Simulation summary

Crystal, System, Theory, Remark, Result
bare Ru(0001), "H2O adsorbed on a full inhibitor layer of diethyl sulfide (bound by Et2S → C2H5S* + C2H5*; 2.5 per nm²), 1.57 nm² cell, gas at 10 Pa", transition-state theory on optB88-vdW//r2SCAN+rVV10, r2SCAN+rVV10 missed its lab check on layers' densities and losses; the reference surface relaxed to a lower form, "lg θ_eq for molecular adsorption at 250 °C, with no reactions considered -9.0"
clean tungsten (110) surface, "reaction Hf(NMe2)4 → Hf(NMe2)3* + NMe2* (Hf(NMe2)4 = tetrakis(dimethylamido)hafnium) at a full inhibitor layer of imidazole (bound by imidazole → C3H3N2* + ½ H2; 6.1 per nm²), less one molecule per cell,, 1.48 nm² cell", r2SCAN+rVV10, "the inhibitors move aside, over an unknown barrier", "Bader atomic charge of the W atom taking part in the reaction, at the transition state 0.38 e; Bader atomic charge of the Hf atom taking part in the reaction, at the transition state 2.42 e; Bader atomic charge of the N atom taking part in the reaction, at the transition state -1.23 e"
non-crystalline Al2O3 with 7.2 surface OH groups per square nanometer, "reaction [C2H3O2]* + MoO2(acac)2 → acac* + [C2H3O2]MoO2(acac)* (MoO2(acac)2 = bis(acetylacetonato)dioxomolybdenum) at a full inhibitor layer of acetic acid (bound by AcOH + OH* → C2H3O2* + H2O; 5.4 per nm²), 1.11 nm² cell", ωB97M-V//r2SCAN+rVV10, "not checked against measurements; a higher saddle may lie on the way; from a constrained structure, not a true saddle; one patch of a glass that a learned potential made; the reference layer relaxed to a lower form; the slab has a lower form", TS energy relative to separated reactants 1.69 eV
clean copper (110) surface, "reaction MoCl5 → MoCl5* (between the inhibitors) at a full inhibitor layer of aniline (bound by aniline → C6H6N* + ½ H2; 3.7 per nm²), 1.08 nm² cell", rev-vdW-DF2//r2SCAN+rVV10, not checked against measurements, "reaction energy with the products still adsorbed, referenced to the separated reactants -0.97 eV"
bare TiN(100), "reaction MoCl5 → MoCl4* + Cl* at a full inhibitor layer of phenol (bound by phenol → C6H5O* + ½ H2; 5.6 per nm²), less one molecule per cell,, 1.78 nm² cell, gas at 10 Pa", transition-state theory on rev-vdW-DF2//r2SCAN+rVV10, "not checked against measurements; each molecule is taken to wait as the bound ion; from a constrained structure, not a true saddle; its electronic state is in doubt; the adsorbed precursor is ionized, so this holds only at about one per cell; the top may be a constrained point on the way into the layer; with estimated vibrations", "lg(r_net / s⁻¹) per site, competing pathways excluded, T = 250 °C -10.9; lg(r_net / s⁻¹) per site, competing pathways excluded, T = 400 °C -7.5; lg(r_net / s⁻¹) per site, competing pathways excluded, T = 550 °C -6.4"
"amorphous Ta2O5 carrying chemisorbed O-Mo(PhEt)(PhEt·H)* (from Mo(PhEt)2 + O-H*, H added to one PhEt), 4.7 OH per nm²", "reaction Mo(PhEt)(PhEt·H)* + H2 → MoH(PhEt)(PhEt·H)* + H* (with that H on an atom that held the fragment), 1.27 nm² cell", optB88-vdW//r2SCAN+rVV10, not checked against measurements; one patch of a glass that a learned potential made; the precursor's own reaction is doubtful; the reference surface isn't in its lowest form; the slab has a lower form; the surface rearranged as it relaxed, "reaction energy with the products still adsorbed, referenced to the separated reactants 1.07 eV"
bare TiN(100) against amorphous SiO2 terminated by 4.1 OH per nm², "initial uptake of bis(N,N'-diisopropylacetamidinato)cobalt with no inhibitor, precursor at 10 Pa", transition-state theory on r2SCAN+rVV10 (no better than guessing on published processes), "this method missed its lab check on sticking probabilities; first steps on ideal surfaces, not a film's selectivity; one patch of a glass that a learned potential made; the slab has a lower form; this approach missed its lab check on selectivity; uptake on SiO2 is rough; uptake on TiN(100) may be too high", base-10 logarithm of the TiN(100)-to-SiO2 uptake rate ratio at 150 °C 2.3; base-10 logarithm of the TiN(100)-to-SiO2 uptake rate ratio at 250 °C 3.1; base-10 logarithm of the TiN(100)-to-SiO2 uptake rate ratio at 350 °C 4.4
amorphous HfO2 with 6.7 OH per nm², "reaction O-H* + Hf(NMe2)4 → O-Hf(NMe2)3* + HNMe2 (Hf(NMe2)4 = tetrakis(dimethylamido)hafnium) at a full inhibitor layer of isopropanol (bound by iPrOH + OH* → C3H7O* + H2O; 5.0 per nm²), less one molecule per cell,, 1.19 nm² cell", ωB97M-V//r2SCAN+rVV10, not checked against measurements; one patch of a glass that a learned potential made, "TS energy relative to separated reactants 1.56 eV; activation energy from the adsorbed state 2.36 eV; transition-state energy difference between the inhibited and uninhibited surfaces (inhibited − uninhibited, each at its best site) 3.69 eV; reaction energy with the products still adsorbed, referenced to the separated reactants 0.71 eV; reaction energy from the separated reactants to the separated products 0.75 eV"
clean platinum (111) surface, "reaction Hf(NMe2)4 → Hf(NMe2)3* + NMe2* (Hf(NMe2)4 = tetrakis(dimethylamido)hafnium) at a full inhibitor layer of butanal (bound by butanal → C4H7O* + ½ H2; 5.4 per nm²), 1.67 nm² cell, gas at 10 Pa", transition-state theory on optB88-vdW//r2SCAN+rVV10, "not checked against measurements; from a constrained structure, not a true saddle; the final products' energy is unknown; the reference layer relaxed to a lower form; with estimated vibrations", "lg(r_net / s⁻¹) per site, competing pathways excluded, T = 150 °C -47.3; lg(r_net / s⁻¹) per site, competing pathways excluded, T = 250 °C -39.7; lg(r_net / s⁻¹) per site, competing pathways excluded, T = 350 °C -34.5"
"amorphous MoO3 with 4.1 OH per nm² (a model of molybdenum's native oxide), carrying the product of O-H* + Ru(tmm)(CO)3 → O-Ru(CO)3(tmm·H)*", "reaction Ru(CO)3(tmm·H)* + H2 → Ru(CO)2(tmm·H)(H2)* + CO, 1.46 nm² cell", optB88-vdW//r2SCAN+rVV10, not checked against measurements; one patch of a glass that a learned potential made, "reaction energy with the products still adsorbed, referenced to the separated reactants 0.80 eV; reaction energy from the separated reactants to the separated products 1.08 eV; gaseous product desorption energy 0.28 eV"
non-crystalline SiO2 with 4.1 surface OH groups per square nanometer, "HfCl4 adsorbed on a full inhibitor layer of (dimethylamino)dimethyl(octyl)silane (bound by SiMe2(nOct)(NMe2) + H* → SiC10H23* + C2H7N; 2.8 per nm²), 1.45 nm² cell, gas at 10 Pa", transition-state theory on rev-vdW-DF2//r2SCAN+rVV10, not checked against measurements; one patch of a glass that a learned potential made; the slab has a lower form; with estimated vibrations, "lg θ_eq for molecular adsorption at 250 °C, with no reactions considered -8.0"
amorphous Si3N4 with 4.3 NH2 and 4.3 NH per nm², "bis(ethylcyclopentadienyl)ruthenium adsorbed on a full inhibitor layer of pinacolborane (bound by HBpin + H* → BC6H12O2* + H2; 1.7 per nm²), 1.16 nm² cell", transition-state theory on HSE06-D3(BJ)//r2SCAN+rVV10, not checked against measurements; one patch of a glass that a learned potential made; the slab has a lower form; with estimated vibrations, Arrhenius E_des for intact molecular desorption at 250 °C 0.66 eV; log10 k_des (k_des in s⁻¹) for desorption of the intact molecule at 150 °C 10.3; log10 k_des (k_des in s⁻¹) for desorption of the intact molecule at 250 °C 11.9; log10 k_des (k_des in s⁻¹) for desorption of the intact molecule at 350 °C 12.9
"Si0.5Ge0.5(100) whose mixed Si-Ge dimers bear OH on Si and H on Ge, on alternating sides of the row", "reaction O-[C3H9Si]* + HfCl4 → O-HfCl3* + [C3H9Si]Cl at a full inhibitor layer of (dimethylamino)trimethylsilane (bound by SiMe3(NMe2) + H* → SiC3H9* + C2H7N; 3.3 per nm²), less one molecule per cell,, 1.22 nm² cell, gas at 10 Pa", transition-state theory on optB88-vdW//r2SCAN+rVV10, not checked against measurements; one random arrangement of the alloy; with estimated vibrations, "lg(r_net / s⁻¹) per site, competing pathways excluded, T = 150 °C -14.2; lg(r_net / s⁻¹) per site, competing pathways excluded, T = 250 °C -11.5; lg(r_net / s⁻¹) per site, competing pathways excluded, T = 350 °C -9.8"
"wurtzite-structure (B4) CoO(0001) with 5.7 bridging OH per nm², standing in for the native oxide of cobalt", "reaction [C4H9O3P]H* + Ru(EtCp)2 → [C4H9O3P]Ru(EtCp)* + EtCpH (Ru(EtCp)2 = bis(ethylcyclopentadienyl)ruthenium) at a full inhibitor layer of butylphosphonic acid (bound by BuPO3H2 → PC4H10O3* + H*; 2.8 per nm²), 1.40 nm² cell, gas at 10 Pa", transition-state theory on rev-vdW-DF2//r2SCAN+rVV10, "not checked against measurements; an unconfirmed saddle; the product can fall back, so it assumes a further step that takes 1 s; the separated products may be too high; this method nearly closes the oxide's gap; with estimated vibrations", "lg(r_net / s⁻¹) per site, competing pathways excluded, T = 150 °C -15.4; lg(r_net / s⁻¹) per site, competing pathways excluded, T = 250 °C -11.6; lg(r_net / s⁻¹) per site, competing pathways excluded, T = 350 °C -9.1"
"Ge(100)-(2×1), with one H on each dimer atom", "reaction Ge-H* + Si2H6 → Ge-SiH2(SiH3)* + H2, 1.28 nm² cell, gas at 10 Pa", transition-state theory on rev-vdW-DF2//r2SCAN+rVV10, this method missed its lab check on sticking probabilities; other bonds change too, "activation energy of the reaction from the adsorbed state, from the local Arrhenius slope at 250 °C 1.50 eV; decadic logarithm of the rate coefficient in s⁻¹ for reaction out of the adsorbed state at 250 °C -1.3; log10 of the rate constant of the reverse reaction in s⁻¹ at 250 °C -5.5; log10 of the reaction probability at 250 °C -14.5"
bare Rh(111), "reaction [C5H14NSi]* + Ru(EtCp)2 → EtCp* + [C5H14NSi]Ru(EtCp)* (Ru(EtCp)2 = bis(ethylcyclopentadienyl)ruthenium) at a full inhibitor layer of (dimethylamino)trimethylsilane (bound by SiMe3(NMe2) → SiC5H14N* + ½ H2; 2.0 per nm²), 0.99 nm² cell, gas at 10 Pa", transition-state theory on r2SCAN+rVV10, "not checked against measurements; crowded by its periodic images; from a constrained structure, not a true saddle; r2SCAN+rVV10's magnetism here may be an artefact; the final products' energy is unknown; with estimated vibrations", "lg(r_net / s⁻¹) per site, competing pathways excluded, T = 150 °C -61.1; lg(r_net / s⁻¹) per site, competing pathways excluded, T = 250 °C -49.7; lg(r_net / s⁻¹) per site, competing pathways excluded, T = 350 °C -41.9"